## Fe3Co4Pt in I4/mmm, neutral cobalt on the platinum site (Co_Pt), 32-atom supercell, referenced to the pure elements
MACE-MPA-0 (machine-learned potential) results
E_f: 0.5 eV

## Sr2IrRh4Sb3 in P-4m2, neutral antimony vacancy (V_Sb) (5-fold site), 30-atom supercell, referenced to the pure elements
PBEsol results
E_f: 3.9 eV

## Ga3Al4P6Sb in R3m, neutral phosphorus vacancy (V_P) (site 2 of 6), 42-atom supercell, referenced to the pure elements
PET-OMat-S (machine-learned potential) results
E_f: 3.9 eV

## ZrCoZn4 in Pmma, neutral Zn vacancy (next to 2 Co), 24-atom cell, from the pure elements
LDA results
remark: doubtful: it includes the strain energy of another functional's geometry
E_f: 1.6 eV

## Cd5Hg2Se7 in P1, neutral mercury self-interstitial (Hg_i), 28-atom supercell, referenced to the pure elements
HSE06 results
remark: doubtful: it includes the strain energy of another functional's geometry
E_f: 2.4 eV

## Sr7Bi3O2 in I4/mmm, neutral oxygen vacancy (V_O), 24-atom supercell, referenced to the pure elements
MACE-MPA-0 (machine-learned potential) results
E_f: 6.6 eV

## AgSn5 in Fmmm, neutral tin vacancy (V_Sn) (13-fold site), Ag-rich limit, 24-atom supercell
PBEsol results
E_f: 0.7 eV

## NaBa3NbO6 in R-3c, neutral barium self-interstitial (Ba_i), 44-atom supercell, referenced to the pure elements
PBEsol results
E_f: 3.8 eV